Computed values

monoclinic P21/c HfO₂ doped with 6.25% Ce on the cation sites, polar-phase (001) in-plane lattice, ε∥ = -2%, this phase in its lowest-energy epitaxial orientation, single quasirandom Hf₃₀Ce₂O₆₄ supercell
functional: r²SCAN+rVV10
mean Bader charge of Ce: 2.40 e
mean Bader charge of Hf: 2.71 e
mean Bader charge of O: -1.35 e